dissociative attachment process e + Si2H3 → H + SiHSiH⁻ in the gas phase, parent molecule: disilenyl radical by PBE0-D3(BJ)//ωB97X-D3(BJ) (remark: not checked against measurements) => thermodynamic threshold energy at 0 K 1.04 eV
gas-phase dissociative ionization e⁻ + BH2(tBu) → BH(tBu)⁺ (rearranged) + H + 2 e⁻ by CCSD(T)//ωB97X-D3(BJ) (remark: not checked against measurements) => thermodynamic threshold energy at 0 K 10.44 eV
reaction W(NH2)3(g) + e⁻ → W(NH2)2⁺(g) + NH2⁻(g) + e⁻ by CCSD(T)//ωB97X-D3(BJ) (remark: not checked against measurements) => thermodynamic threshold energy at 0 K 9.90 eV
electron-induced cleavage of a free Cu(CO)3 molecule into neutral Cu(CO)2, the CO⁺ fragment ion and 2 outgoing electrons by CCSD(T)//ωB97X-D3(BJ) (remark: not checked against measurements) => thermodynamic threshold energy at 0 K 14.88 eV
gas-phase dissociative electron attachment e⁻ + In(OMe)2 → In(OMe) + OCH3⁻ by r²SCAN-D4//ωB97X-D3(BJ) (remark: not checked against measurements) => thermodynamic threshold energy at 0 K -0.20 eV
gas-phase dissociative ionization e⁻ + SiMe2(OEt)2 → SiMe2(OEt) + OEt⁺ (rearranged) + 2 e⁻ by ωB97M-V//ωB97X-D3(BJ) (remark: not checked against measurements) => thermodynamic threshold energy at 0 K 11.48 eV
dissociative attachment process e + TaHF4 → F + TaHF3⁻ in the gas phase by ωB97M-V//ωB97X-D3(BJ) (remark: not checked against measurements) => thermodynamic threshold energy at 0 K 4.77 eV
gas-phase ion-pair formation e⁻ + GeMeI → GeI⁺ + CH3⁻ + e⁻ by CCSD(T)//ωB97X-D3(BJ) (remark: not checked against measurements) => thermodynamic threshold energy at 0 K 9.74 eV
BCl3⁻ + H2O channel of dissociative attachment to BCl3(OH2) in the gas phase by B2GP-PLYP-D3(BJ)//ωB97X-D3(BJ) (remark: not checked against measurements) => thermodynamic threshold energy at 0 K -0.30 eV
F⁺ fragment ion production via e⁻ + SiF3 → SiF2 + F⁺ + 2e⁻ in the gas phase by ωB97M-V//ωB97X-D3(BJ) (remark: not checked against measurements) => thermodynamic threshold energy at 0 K 21.70 eV
the gas-phase dissociative electron attachment e⁻ + GeCl2(OMe) → GeCl2 + OCH3⁻ by r²SCAN-D4//ωB97X-D3(BJ) (remark: not checked against measurements) => thermodynamic threshold energy at 0 K 0.31 eV
gas-phase dissociative ionization e⁻ + ZnMeCl → ZnCl + CH3⁺ + 2 e⁻ by ωB97M-V//ωB97X-D3(BJ) (remark: not checked against measurements) => thermodynamic threshold energy at 0 K 12.96 eV
gas-phase dissociative electron attachment e⁻ + Sn(nBu)Cl3 → SnCl3 + nBu⁻ by r²SCAN-D4//ωB97X-D3(BJ) (remark: not checked against measurements) => thermodynamic threshold energy at 0 K 2.72 eV
gas-phase dissociative electron attachment e⁻ + HfCp(OH)2 → HfCp(OH) + OH⁻ by PBE0-D3(BJ)//ωB97X-D3(BJ) (remark: not checked against measurements) => thermodynamic threshold energy at 0 K 3.87 eV
electron-impact dissociative attachment of GaClI gas forming GaCl and I⁻ by ωB97M-V//ωB97X-D3(BJ) (remark: not checked against measurements) => thermodynamic threshold energy at 0 K -2.17 eV
the gas-phase dissociative electron attachment e⁻ + RhH(CO) → RhH⁻ + CO by PBE0-D3(BJ)//ωB97X-D3(BJ) (remark: not checked against measurements) => thermodynamic threshold energy at 0 K 1.30 eV
e + C3F8 → CF3 + C2F5+ + 2e (dissociative ionization, gas phase), parent molecule: octafluoropropane by B2GP-PLYP-D3(BJ)//ωB97X-D3(BJ) (remark: this method's mean absolute error is over its lab check's limit) => thermodynamic threshold energy at 0 K 13.09 eV
the gas-phase dissociative electron attachment e⁻ + TaH2F3 → TaHF3⁻ + H by CCSD(T)//ωB97X-D3(BJ) (remark: not checked against measurements) => thermodynamic threshold energy at 0 K 1.49 eV
HfCl3⁻ + NC4H8 channel of dissociative attachment to HfCl3(NC4H8) in the gas phase, ligand: pyrrolidino by ωB97M-V//ωB97X-D3(BJ) (remark: not checked against measurements) => thermodynamic threshold energy at 0 K 2.85 eV
gas-phase ion-pair formation e⁻ + SiCpMe2 → SiCpMe⁺ + CH3⁻ + e⁻ by CCSD(T)//ωB97X-D3(BJ) (remark: not checked against measurements) => thermodynamic threshold energy at 0 K 9.30 eV
electron-induced cleavage of a free SnH3(OH) molecule into neutral SnH3, the OH⁺ fragment ion and 2 outgoing electrons by r²SCAN-D4//ωB97X-D3(BJ) (remark: not checked against measurements) => thermodynamic threshold energy at 0 K 16.69 eV
Cl-atom loss on electron ionization of gaseous CoClBr2 (products: CoBr2⁺ + Cl + 2 e⁻) by CCSD(T)//ωB97X-D3(BJ) (remark: not checked against measurements; some of this molecule's thresholds have a large triples correction; a ground state's spin is unsure) => thermodynamic threshold energy at 0 K 12.07 eV
the gas-phase dissociative ionization e⁻ + AcOnBu → CH3CH2CH2CH2OCO⁺ + CH3 + 2 e⁻, parent molecule: butyl acetate by ωB97M-V//ωB97X-D3(BJ) => thermodynamic threshold energy at 0 K 10.83 eV
the gas-phase dissociative ionization e⁻ + Si(CF3) → Si + CF3⁺ + 2 e⁻ by ωB97M-V//ωB97X-D3(BJ) (remark: not checked against measurements) => thermodynamic threshold energy at 0 K 11.84 eV